formula; symmetry; case; functional; near-Fermi-level density of states (DOS, window half-width ≈ 0.2 eV) [states/eV per atom]
Ge2SiC; P3m1; at a pressure of 4 GPa; LDA; 0.276